First-principles data

Formula; Space group; System; Method; Result; observed
BaF6Ge; R-3m; -; r2SCAN, Reuss's bound at 300 K; BR (300 K, r2SCAN) 53 GPa; -
AuLi2Pt; I4/mmm; -; DFT (PBEsol); heat of formation -0.5 eV atom⁻¹; -
Co3Si7; Im-3m; without spin polarization; r2SCAN meta-GGA; heat of formation -0.2 eV atom⁻¹; -
InLiNi4; F-43m; -; a learned potential, quasi-harmonic to first order, on a structure that the potential relaxed and DFT didn't; αc (300 K, MLIP) 13.0 10⁻⁶/K; -
Pb2S4Th; I-42d; -; r2SCAN+rVV10; calculated Eg 2.0 eV; -
Li4MoPdSi2; P-4m2; -; DFT (PBEsol); "density 4.37 g cm⁻³; D(EF) 0.34 per eV per atom"; -
CuF4Li; I4/mcm; -; r2SCAN meta-GGA; "density 3.88 g cm⁻³; E_hull (compound itself excluded from the hull) 91 meV per atom; energy of cohesion 3.60 eV atom⁻¹"; -
TaO(AsO4); Pnma; -; r2SCAN meta-GGA; volume per atom 14 Å^3/atom; -
SbZr2; I4/mmm; -; DFT (PBEsol); "maximum-to-minimum directional resistivity ratio 2.02; phonon contribution to the resistivity at T = 300 K along the best-conducting axis 39.14 micro-ohm cm; electrical resistivity of a square nanowire 8 nm wide at 300 K 55.7 micro-ohm cm"; -
C22Cd5Ta22; I4/mmm; -; r2SCAN meta-GGA; "spectral width of the hyperbolic region 0.00 eV; C*ab 16; L* value 87; color coordinate a* -3; CIE 1976 colour parameter b* 16; lowest plasma energy Ep over electric-field directions 2.57 eV"; -
rock-salt AgCl; Fm-3m; -; r2SCAN, of the electrons alone; "refractive index 2.127; linear birefringence 0.000"; refractive index 1.98 (approximate, over main infrared transmission range)
AuKNa2O2; Pnnm; -; r2SCAN meta-GGA; heat of formation -1.2 eV atom⁻¹; -